compound; case; functional; net Bader charge on the adsorbate [e]; work function change on adsorption [eV]; highest harmonic wavenumber of the adsorbate [cm-1]
SiHCl₂/NiSi(111) adsorption system (Ni/Si-terminated, precovered with 2.6 Si atoms nm⁻²); 1.16 nm² cell; rev-vdW-DF2; -0.08; 0.23; 2149